HISS predicts that S added to a regular C-C bond near the SiO2/4H-SiC polar-face interface (model 4) (in the 4H-SiC, 1.1 Å away from interface 1 with SiO2, Si face (0001)) (remark: one site in one model; the defect moves or rebonds away from this site; not checked against measurements) has a passivation reaction energy (negative if exothermic) exchanging atoms with orthorhombic S8 (Fermi level at mid-gap of 4H-SiC) of 1.30 eV and a passivation reaction energy (negative if exothermic) from H2S, releasing H2 (Fermi level at mid-gap of 4H-SiC) of 1.79 eV.